Computed values

| Formula | Symmetry | System | Theory | Result | lab value |
|---|---|---|---|---|---|
| Sr2TiSnO6 | I4/m | - | GGA-PBEsol | maximum zone-centre vibrational frequency of the computational cell 783.7 cm⁻¹ | - |
| Ba2TaVN6 | Amm2 | - | PET-OMat-S (machine-learned potential) | maximum zone-centre vibrational frequency of the computational cell 1164 cm⁻¹ | - |
| BaSrLaTaO6 | Cm | - | r²SCAN | maximum zone-centre vibrational frequency of the computational cell 778.5 cm⁻¹ | - |
| In4Ga2AsP3Sb2 | P1 | - | r²SCAN | maximum zone-centre vibrational frequency of the computational cell 344.7 cm⁻¹; energy of mixing ΔE_mix (reference states: In2GaAs2Sb and In2GaP2Sb, both in space group Cm) -1.718 meV atom⁻¹ | - |
| Sb2Se3 (antimony triselenide) | C2/m | - | optB88-vdW | maximum zone-centre vibrational frequency of the computational cell 197.5 cm⁻¹ | - |
| ScInO3 | Pmn21 | - | r²SCAN | maximum zone-centre vibrational frequency of the computational cell 642.1 cm⁻¹ | - |
| ZrVBr6 | P-31m | under an applied pressure of 1.5 GPa | SevenNet-l3i5+D3(BJ) (machine-learned potential) | maximum zone-centre vibrational frequency of the computational cell 280.8 cm⁻¹ | - |
| PbAl2HfSe6 | R-3 | - | r²SCAN | maximum zone-centre vibrational frequency of the computational cell 319.0 cm⁻¹ | - |
| In2BiSb | P-4m2 | - | PET-OMAD-S (machine-learned potential) | maximum zone-centre vibrational frequency of the computational cell 167.2 cm⁻¹; energy of mixing ΔE_mix (reference states: InSb and InBi, both in space group F-43m) 4.643 meV atom⁻¹ | - |
| MnTe | Cmc21 | +2.4% uniaxial strain along [100] | r²SCAN | maximum zone-centre vibrational frequency of the computational cell 198.0 cm⁻¹; largest atomic spin magnetic moment 4.357 Bohr magnetons; E_strained − E_unstrained 2.029 meV atom⁻¹; σ (uniaxial, tension positive) 0.836 GPa | unstrained MnTe (NiAs type, P63/mmc): ordered moment 5 μB (for Mn) |
| Ga2SbP | P-4m2 | - | r²SCAN | maximum zone-centre vibrational frequency of the computational cell 328.4 cm⁻¹; energy of mixing ΔE_mix (reference states: GaP and GaSb, both in space group F-43m) 79.00 meV atom⁻¹ | - |
| CaI2 (calcium iodide) | P-62m | - | r²SCAN | maximum zone-centre vibrational frequency of the computational cell 137.1 cm⁻¹ | - |